Computed values

With PBE+D3(BJ), we obtain for neutral sulfur on the antimony site in Sb2S3 (antimony trisulfide) (space group R-3m) (+1.5% biaxial strain in the (0001) plane, 35-atom supercell) a total spin moment m_s of the cell of 0.926 μB and a maximum local spin moment of 0.136 μB.
With LDA+SOC, we obtain for a (10-10) film of BaTaS3 (about 12 Å thick) a work function of 3.4 eV.
Calculations on the (100) facet of Y2AlSi2 (space group Immm) (film thickness 6.1 Å) with LDA yield a work function of 3.9 eV.
With PET-OMat-S (machine-learned potential), we obtain for Li substituting for Zn in Mg2Cu3Zn (space group R-3m) (1 in 4) a substitutional energy of 0.4 eV.
With r2SCAN, we obtain for a neutral Ga interstitial in InGaAl4N6 (space group Cm) (24-atom cell) a maximum host-atom displacement of 1.161 Å.
With LDA, we obtain for the (001) facet of r-TiAl2 (film thickness 12.1 Å) an electronic density of states at the Fermi level N(E_F) of 0.383 states/eV per atom.
With PBE+D3(BJ), we obtain for a sheet of TiSnS4 (space group P2/m) (2 layers thick) an energy of cleavage of 0.4 J m-2.
Calculations on the (100) facet of Re2RuPtSi2 (space group Pmn2_1) (film thickness 5.9 Å) with SevenNet-0 (machine-learned potential) yield a surface energy γ of 1.7 J m-2.
Calculations on a substitutional carbon impurity at the nitrogen site (site 5 of 6) in Ga2AlN3 (space group P3m1) (16.7% C-doped) with PBE yield an a-axis lattice constant of 3.183 Å, a unit-cell edge length c of 15.82 Å, a mean distance between the dopant and its 4 nearest neighbours of 2.023 Å and a volume change per atom of 1.593 %.
With PW91, we obtain for a substitutional silver impurity at the gold site in blue gold (AuIn2) (25% Ag-doped) an electronic DOS in a window of about ±0.4 eV centered on the Fermi energy of 0.327 states/eV per atom.
With PBE, we obtain for the (110) surface of IrCuAl2 (space group Cmme) (6.5 Å film) a surface energy γ of 1.6 J m-2.
Calculations on the (110) facet of Ti2HgSn (space group Pmmm) (film thickness 4.8 Å) with PBEsol yield a surface energy γ of 1.2 J m-2.
Calculations on the (11-20) facet of NiAs-type chromium monotelluride (film thickness 6.0 Å) with PBE yield a magnetization M of 1.9 Bohr magnetons per atom.
With WC, we obtain for KAuS (space group Cmcm) a formation energy per atom of -0.7 eV atom⁻¹.
Calculations on SnGeSi2O8 (space group P1) with PBE0@PBE yield a computed electronic band gap of 5.9 eV.
With r2SCAN, we obtain for a substitutional copper impurity at the cobalt site in MnFe6Co (space group P4/mmm) (1 in every 4 substituted) an electronic DOS in a window of about ±0.4 eV centered on the Fermi energy of 0.702 states/eV per atom, a spin polarization near E_F of -33.75 %, a total spin moment m_s of the cell of 80.63 μB and a maximum local spin moment of 2.911 μB.